First-principles data

DFT (PBEsol) run on a-Cu20Si80, from a melt-quench simulation (remark: not fully relaxed; a learned potential made the glass) finished: shortest distance from Cu to the nearest Cu = 2.39 Å, shortest distance from Cu to the nearest Si = 2.27 Å, shortest distance from Si to the nearest Si = 2.27 Å